{"formula": "a-InGaZnO (In:Ga:Zn = 10:1:1)", "case": "In atom (bonded to 5 O; to 6 O without the defect; 2.22 Å from the defect) at an O vacancy (charge +2; the missing O was bonded to 3 In; nearest metals In at 1.9 Å, In at 2.2 Å, In at 2.6 Å, In at 3.5 Å and In at 3.7 Å)", "xc": "LAK on r2SCAN geometries", "remark": "such values missed their lab check, which had only other elements; a learned potential made the glass; the structure isn't a minimum in HSE06; includes a lasting rearrangement of the glass", "C_Q(¹¹⁵In) [MHz]": -155}
{"formula": "BMe3 adsorbed on amorphous SiO2 with 4.1 OH per nm²", "case": "intact molecule, surface coverage 0.69 nm^-2", "xc": "r2SCAN+rVV10 in VASP", "remark": "this method missed its lab check; one small patch, and a learned potential made the glass; the surface is metastable, as it has a lower form", "E_slab+ads − E_slab − E_ads,free [eV]": -0.60}